Simulation summary

Within ωB97M-V//r2SCAN+rVV10, the reaction MoO2Cl2 → MoO2Cl(H)* + Cl* (addition of the surface's O-H to its oxo ligand, with what it took from the surface in brackets, in which further bonds part too) on aminated m-HfO2(001) slab carrying bridge-bonded NH2 (3.8 nm⁻²) and bridge-bonded OH (3.8 nm⁻²) (A = 1.06 nm² per cell) (remark: not checked against measurements; other bonds change too; the slab has a lower form) is found to have an E(adsorbed products) − E(separated reactants) of -1.88 eV.
The reaction O-[C3H9Si]* + Si(NCO)4 → O-Si(NCO)3* + [C3H9Si]NCO at a full inhibitor layer of (dimethylamino)trimethylsilane (bound by SiMe3(NMe2) + H* → SiC3H9* + C2H7N; 0.7 per nm²) on methyl-terminated amorphous SiO2 with residual OH (2.8 Si-CH3 and 1.4 OH per nm²), a model of SiOCH (1.45 nm² periodic slab, gas held at 10 Pa) was studied in transition-state theory on ωB97M-V//r2SCAN+rVV10 (remark: not checked against measurements; one patch of a glass that a learned potential made; the slab may have a lower form; with estimated vibrations), where its log10(net TOF / s⁻¹) at 150 °C, without competing reactions equals -20.7, its log10(net TOF / s⁻¹) at 250 °C, without competing reactions equals -17.3 and its log10(net TOF / s⁻¹) at 350 °C, without competing reactions equals -14.9.